4H-SiC, pair made of P incorporated on the C sublattice and a C vacancy defect, 4H polytype, charge -1, C1 symmetry, atom: the defect's P, with 4 Si as neighbours; RPBE at r2SCAN's lattice (remark: the structure may be metastable in r2SCAN); highest local vibrational mode (LVM) frequency with only this atom allowed to move 460 cm-1